First-principles data

a collision-limit estimate on CCSD(T)//PBE0-D3(BJ) predicts that the gas-phase reaction GaCl2(Me-amd) → GaCl2 + Me-amd (Me-amd: N,N'-dimethylacetamidinato) (remark: not checked against measurements; the program warned about an electronic state) has a log10 of an upper bound on the high-pressure rate constant in s⁻¹ at 200 °C of -25.8, a log10 of an upper bound on the high-pressure rate constant in s⁻¹ at 300 °C of -17.8 and a log10 of an upper bound on the high-pressure rate constant in s⁻¹ at 400 °C of -12.1.
a collision-limit estimate on r²SCAN-D4//PBE0-D3(BJ) predicts that the gas-phase reaction YCp2(SiH3) → YCp2 + SiH3 (remark: not checked against measurements) has a log10 of an upper bound on the high-pressure rate constant in s⁻¹ at 400 °C of -2.2.
a collision-limit estimate on ωB97M-V//PBE0-D3(BJ) gives the gas-phase reaction Fe(CO)4(thf) → Fe(CO)3(thf) + CO (thf: tetrahydrofuran) (remark: not checked against measurements; unsure, as CCSD(T) disagrees; a ground state's spin is unsure) a log10 of an upper bound on the high-pressure rate constant in s⁻¹ at 200 °C of 10.1, a log10 of an upper bound on the high-pressure rate constant in s⁻¹ at 300 °C of 11.8 and a log10 of an upper bound on the high-pressure rate constant in s⁻¹ at 400 °C of 13.0.
a collision-limit estimate on ωB97M-V//PBE0-D3(BJ) gives the gas-phase reaction In(Me-amd)3 → In(Me-amd)2 + Me-amd (Me-amd: N,N'-dimethylacetamidinato) (remark: not checked against measurements) a log10 of an upper bound on the high-pressure rate constant in s⁻¹ at 200 °C of -15.2, a log10 of an upper bound on the high-pressure rate constant in s⁻¹ at 300 °C of -8.9 and a log10 of an upper bound on the high-pressure rate constant in s⁻¹ at 400 °C of -4.4.
a collision-limit estimate on PBE0-D3(BJ) predicts that the gas-phase reaction Zn(Me-amd)2 → Zn(Me-amd) + Me-amd (Me-amd: N,N'-dimethylacetamidinato) (remark: not checked against measurements) has a log10 of an upper bound on the high-pressure rate constant in s⁻¹ at 200 °C of -17.4, a log10 of an upper bound on the high-pressure rate constant in s⁻¹ at 300 °C of -10.7 and a log10 of an upper bound on the high-pressure rate constant in s⁻¹ at 400 °C of -6.0.
a collision-limit estimate on r²SCAN-D4//PBE0-D3(BJ) gives the gas-phase reaction InMeCl2 → InMeCl + Cl (remark: not checked against measurements) a log10 of an upper bound on the high-pressure rate constant in s⁻¹ at 200 °C of -24.9, a log10 of an upper bound on the high-pressure rate constant in s⁻¹ at 300 °C of -17.6 and a log10 of an upper bound on the high-pressure rate constant in s⁻¹ at 400 °C of -12.5.